First-principles data

rev-vdW-DF2 gives the surface reaction Ni(CH3N(CH2)CH2CH2N(CH3)CH3)(ads) → Ni(ads) + CH3N(CH2)CH2CH2N(CH3)CH3(ads) on Ni2Al3(10-11) (Al termination) (remark: the surface itself rearranges) a Ni-N distance in the transition state (breaking bond) of 2.76 Å, a magnitude of the transition state's imaginary frequency (rigid slab) of 88 cm-1, a net Bader charge on the adsorbate in the transition state of -2.44 e and a zero-point correction to the forward barrier of -0.02 eV.

rev-vdW-DF2 gives the reaction Ni(iPr-dad)2* → Ni(iPr-dad)* + iPr-dad* on Al/Ni-terminated NiAl(110) precovered with 4.9 C2H5 per nm² (1.64 nm² cell, iPr-dad: 1,4-diisopropyl-1,4-diazabutadiene) (remark: a lower path may have been missed) a Ni-N distance in the transition state (breaking bond) of 3.09 Å, a magnitude of the transition state's imaginary frequency (rigid slab) of 40 cm-1, a net Bader charge on the adsorbate in the transition state of 0.36 e and a zero-point correction to the forward barrier of -0.06 eV.